crystal, space group, system, functional, surface energy [J/m²]
Sr4V4O11, "Pm, No. 6", (021) surface plane, r2SCAN meta-GGA, 0.98